{"formula": "freestanding ZrO2 membrane with (110) faces and 4 cation layers, derived from the centrosymmetric Pbcn polymorph", "case": "hkl in the 5.0 × 5.6 × 5.2 Å cell setting, 2 H2O/39 Å² adsorbed on each face", "xc": "r2SCAN+rVV10", "remark": "not checked against measurements; the Pbcn crystal isn't quite a minimum; it may have no barrier to the lower form; only metastable", "change from the bulk in the spacing between cation layers 1 and 2 (counted from the surface, mean of both faces) [%]": -3.7, "change from the bulk in the spacing between cation layers 2 and 3 (counted from the surface, mean of both faces) [%]": -2.8}
{"formula": "Ge-doped InAs (F-43m, 6.6×10²⁰ cm⁻³, 3.7% of As sites substituted)", "case": "ordered neutral dopants, r2SCAN+rVV10 lattice parameters of the pristine host, spin-orbit coupling neglected", "xc": "HSE06 on r2SCAN geometries", "remark": "not checked against measurements", "number of free holes per dopant": 1, "calculated band gap of the undoped host [eV]": 0.399}
{"formula": "cyclo[CH2CH2CH2CH2CHCH] adsorbed on Al-terminated γ-TiAl(110)", "xc": "r2SCAN+rVV10//rev-vdW-DF2", "remark": "the same calculation in rev-vdW-DF2 missed its lab check; the slab's lower magnetic state isn't used", "adsorption energy (negative if bound) [eV]": -0.59, "formation energy (against CH4(g) and H2(g)) [eV]": 5.32}
{"formula": "gas-phase reaction SnMe2F2 → SnMe2F + F", "xc": "a collision-limit estimate on ωB97M-V//PBE0-D3(BJ)", "remark": "not checked against measurements", "log10 of an upper bound on the high-pressure rate constant in s⁻¹ (200 °C)": -38.4, "log10 of an upper bound on the high-pressure rate constant in s⁻¹ (300 °C)": -28.7, "log10 of an upper bound on the high-pressure rate constant in s⁻¹ (400 °C)": -21.8}
{"formula": "Ga DB (As_2O back-bonded) near Al2O3/GaAs(001) with Ga termination", "case": "0.8 Å into the GaAs from interface 1, the upper cation-terminated (001) face of GaAs against Al2O3, total charge 0, reaction: Ga-H + H′2 → Ga-H′ + HH′", "xc": "r2SCAN+rVV10", "remark": "one path at one site in one model; the start was held apart, and is no minimum; not checked against measurements", "reaction energy (final less initial state) [eV]": -1.02}
{"formula": "amorphous In-Ga-Zn-O (In:Ga:Zn = 2:2:1)", "case": "O atom (bonded to 1 In, 2 Ga and 1 Zn at 1.93 to 2.16 Å), defect-free quenched configuration #3", "xc": "r²SCAN", "remark": "such values missed their lab check; a learned potential made the glass", "quadrupole coupling C_Q of ¹⁷O [MHz]": 3.62, "field-gradient asymmetry η": 0.58}
{"formula": "amorphous Zn2SiO4", "case": "reaction Si-O + H2O → Si-OH + H-O of one molecule with one Si-O bond, at one 1.6 Å bond picked for a low transition state, with the attacked Si bonded to 4 O, and the leaving O to 1 Si and 1 Zn at an angle of 109° to the bond", "xc": "PBE0-D3(BJ) on r2SCAN+rVV10 geometries", "remark": "not checked against measurements; a learned potential made the glass; other bonds change too; the search is unsure in glasses with a metal", "energy of the molecule beside the bond before it reacts (relative to the free gas and the empty glass) [eV]": -1.05}
{"formula": "amorphous In-Ga-Zn-O (In:Ga:Zn = 2:1:3)", "case": "O atom (bonded to 2 In, 1 Ga and 1 Zn; 3.03 Å from the defect) at interstitial H (charge -1; as H on metal; nearest metals In at 1.8 Å, In at 2.5 Å, In at 2.9 Å, In at 3.2 Å and Zn at 3.3 Å)", "xc": "HSE06 on r2SCAN geometries", "remark": "such values missed their lab check; a learned potential made the glass; usually not the lowest form at this charge", "quadrupole coupling C_Q of ¹⁷O [MHz]": 2.55}
{"formula": "bare molybdenum(110)", "case": "reaction Ru(EtCp)2 → C14H17Ru* + H* (by C-H scission; Ru(EtCp)2 = bis(ethylcyclopentadienyl)ruthenium) at a full inhibitor layer of ethanol (bound by EtOH → C2H5O* + ½ H2; 5.9 per nm²), at a gas pressure of 10 Pa, in a 1.54 nm² simulation cell", "xc": "transition-state theory on optB88-vdW//r2SCAN+rVV10", "remark": "not checked against measurements; an unconfirmed saddle; with estimated vibrations", "Arrhenius activation energy of the reaction from the adsorbed state (250 °C) [eV]": 1.19, "log10 of the rate constant of the reaction from the adsorbed state in s⁻¹ (250 °C)": 1.4, "log10 of the reverse rate constant in s⁻¹ (250 °C)": 4.0, "log10 of the reaction probability per collision (250 °C)": -9.8}
{"formula": "Si3N4 with an overlayer of SiO2", "case": "N atom (bonded to 4 Si at 1.79 to 1.83 Å; 1.8 Å from the defect's centre; 5.6 Å into the amorphous Si3N4 from the interface) at a Si dangling bond (backed by three N) (charge +1; 6.4 Å into the amorphous Si3N4 from the interface) in a stack", "xc": "HSE06", "remark": "one small model of the interface", "intrinsic-atomic-orbital (IAO) charge of N (ground state) [e]": -1.04}
{"formula": "amorphous InGaZnO4 of low density (5.53 g/cm³)", "case": "Zn atom (bonded to 4 O; 3.12 Å from the defect) at an O vacancy (charge 0; the missing O was bonded to 2 In and 2 Zn; nearest metals In at 1.6 Å, In at 1.9 Å, Zn at 2.4 Å, Zn at 3.1 Å and Ga at 3.6 Å)", "xc": "LAK on r2SCAN geometries", "remark": "such values missed their lab check; a learned potential made the glass; the sign means little, as η is near 1", "quadrupole coupling C_Q of ⁶⁷Zn [MHz]": -25.7}
{"formula": "H-decorated O vacancy near the interface of amorphous HfO2 on amorphous InGaZn4O7", "case": "0.9 Å from interface 2 on the amorphous InGaZn4O7 side", "xc": "HSE06", "remark": "one site in one model; the passivant doesn't stay bonded at the defect; includes a wider rearrangement of the stack; not checked against measurements", "binding energy (positive if bound) relative to a free H atom (charge +1 before and after) [eV]": 3.89}
{"formula": "bcc W(110) metal-to-metal contact with an interfacial layer of melt-quenched W2N, ca. 10 Å thick", "case": "lowest-energy of 3 small samples, layers listed bottom to top, close-packed rows parallel", "xc": "r²SCAN", "remark": "a learned potential made the glass; the film has reacted with the leads", "net Bader charge per area of the lower W [e/nm²]": 3.9, "net Bader charge per area of the W2N [e/nm²]": -8.0, "net Bader charge per area of the upper W [e/nm²]": 4.2}
{"formula": "parallel bilayer of SnSe2 on GaSe with its upper layer shifted 5/12 of the cell's long diagonal from AbbA AbC stacking", "case": "sites lettered from the bottom, anions in capitals, strained to a common lattice, AbbA BcA is at 1/3", "xc": "r2SCAN+rVV10", "remark": "not checked against measurements", "energy relative to AbbA BcA stacking [meV per unit cell]": 8.60, "interlayer spacing between the facing atomic planes [Å]": 3.304, "electrostatic potential step (vacuum above minus below) [mV]": -55.3}
{"formula": "Sr-site-substituted SrHfO3 in the perovskite structure (2 Ba per 8 f.u.)", "case": "one quasi-random atomic arrangement, lattice vectors frozen at their stress-free values, symmetry P21/m, pseudo-cubic axes a, b, c from shortest to longest, one domain at 0 K", "xc": "LDA", "remark": "the same calculation in r2SCAN+rVV10 missed its lab check", "mean static permittivity": 31.0, "static permittivity along a": 31.8, "static permittivity along b": 32.8, "static permittivity along c": 28.5}
{"formula": "unsupported 6-cation-layer (100) slab cleaved from ferroelectric o-Hf0.5Zr0.5O2 (Pca21)", "case": "polar along c, Hf and Zr ordered in alternate layers, after adsorption of 4 H2O on each face of the 26 Å² cell", "xc": "r2SCAN+rVV10", "remark": "not checked against measurements", "mean Bader charge of H2O bound to no cations (at the polarization's negative face) [e]": 0.00}
{"formula": "the gas-phase reaction Si(CH3)3(NHSi(CH3)3) + SiCl(OSiH3)3 → SiCl(CH3)3 + Si(CH3)3(NHSi(OSiH3)3)", "case": "second reactant: a molecular model of a chloride; surface modeled: silica", "xc": "ωB97M-V//ωB97X-D3(BJ)", "remark": "not checked against measurements; part of the path wasn't followed, so the barrier may be higher", "activation enthalpy at 298 K (from separated reactants, singlet path) [kJ/mol]": 70.2}
{"formula": "vacancy-compensated Cr-doped ZrO2 (monoclinic, P21/c) with 12.5% Cr on cation sites and 3.12% vacancies on O sites", "case": "σ = 0, single SQS configuration, Zr28Cr4O62", "xc": "LDA", "remark": "not checked against measurements", "shortest edge of the pseudocubic cell [Å]": 5.029, "middle edge of the pseudocubic cell [Å]": 5.157, "longest edge of the pseudocubic cell [Å]": 5.171}
{"formula": "CaF2-type CoSi2", "case": "Ge atom occupying a Co lattice site (Ge_{Co})", "xc": "RPBE", "remark": "not checked against measurements", "relaxation volume [Å³]": 11.5, "slope of the formation energy with tensile biaxial strain in the (001) plane [meV/%]": -92, "slope of the formation energy with tensile strain under uniaxial stress along [100] [meV/%]": -28}
{"formula": "amorphous W45N30O25", "case": "melt-quenched", "xc": "LDA on PBEsol geometries", "remark": "not fully relaxed; a learned potential made the glass", "density of states at the Fermi level [states/(eV atom)]": 0.37}
{"formula": "monoclinic HfO2", "case": "O monovacancy (V_{O}), on O bonded to 4 Hf at 2.20 Å on average, magnetization 0 μB per cell at charge 0 and 1 μB per cell at charge -1", "xc": "HSE06", "remark": "from an extrapolated curve; such barriers missed their lab check, and real ones can be far lower", "classical capture barrier from the configuration-coordinate curves (electron capture at charge 0) [eV]": 0.04, "Marcus capture barrier (electron capture at charge 0) [eV]": 0.05}
{"formula": "amorphous In-Ga-Zn-O (In:Ga:Zn = 1:1:2)", "case": "Zn atom (bonded to 4 O; to 5 O without the defect; 2.99 Å from the defect) at interstitial H (charge -1; as H on metal; nearest metals In at 1.8 Å, In at 2.0 Å, In at 2.9 Å, Zn at 3.0 Å and Zn at 3.0 Å)", "xc": "HSE06 on r2SCAN geometries", "remark": "such values missed their lab check; a learned potential made the glass; usually not the lowest form at this charge; includes a lasting rearrangement of the glass; the sign means little, as η is near 1", "quadrupole coupling C_Q of ⁶⁷Zn [MHz]": -11.1}
{"formula": "Be–Y pair (neutral atoms, isolated)", "case": "state: lowest found, energy reference: free atoms", "xc": "scalar-relativistic Hartree-Fock", "remark": "not checked against measurements", "interaction energy (2.4 Å apart) [eV]": 0.051}
{"formula": "methylated amorphous SiO2 (a model of SiOCH), with 2.8 Si-CH3 and 1.4 OH per nm²", "case": "reaction acetone → C3H6O(CH3)* (in which the surface's Si-C bond parts, with what it took from the surface in brackets), 1.45 nm² cell", "xc": "r2SCAN+rVV10", "remark": "this method missed its lab check on barriers; one patch of a glass that a learned potential made; the slab may have a lower form", "activation barrier (from the adsorbed state) [eV]": 2.99, "transition-state energy (relative to the separated reactants) [eV]": 2.16}